First-principles data

At the HSE06 level, ScGe2BiSe5 in P3m1 shows a calculated energy gap of 0.00 eV.

At the r2SCAN level, Cs2RbGe3I9 in P-3m1 shows a formation energy of -1.04 eV/atom.

According to PBE, Ti2MoGeSi5 in Cm has a density of states within about 0.2 eV of the Fermi energy of 0.443 states/eV per atom.

At the PBE level, Al3As2Sb in Pm shows a CBM effective mass of 0.12 m₀.

At the PBE level, NbMoN2 in P3m1 shows a cell parameter a of 3.131 angstrom, a c of 5.973 angstrom, a mass density of 7.099 g/cc, a mean distance to the closest neighbouring atom of 1.968 angstrom, a shortest N nearest-neighbour distance of 1.952 angstrom and a maximum first-shell bond length around nitrogen of 2.086 angstrom.

At the PBEsol level, SnSi2O6 in C2 shows a CBM effective mass of 0.56 m₀.

At the PBEsol level, β-hafnium molybdate ((001) plane strained biaxially by -2%) shows a maximum first-shell bond length around oxygen of 2.408 angstrom and an ε_zz (z normal to the (001) plane) of 1.511 %.

According to PET-OMAD-S (machine-learned potential), W2MoSi6 in C222 ((100) plane strained biaxially by +1%) has a cell volume per atom of 13.5 Å^3/atom.